At the PBE level, Zn3MgS2Se2 (P3m1, No. 156) ([0001] axis strained uniaxially by -1.5%) shows a mean transverse strain ε_trans of 0.394 %. According to PBE, α-LiAlO2 (R-3m) (-0.5% uniaxial strain along [0001]) has a mean transverse strain ε_trans of 0.030 %.